## V2N [P-31m], dissolved In, rich limits set by the pure elements or spontaneous vacancies, ignoring other compounds
PBEsol on r2SCAN geometries results
remark: the same calculation in r2SCAN missed its lab check; this route is in doubt
activation energy for V-vacancy-mediated diffusion at equilibrium under V-rich conditions, referenced to the most stable site: 5.34 eV
equilibrium activation energy Q for diffusion via V vacancies in the N-rich limit, measured from its lowest-energy site: 3.66 eV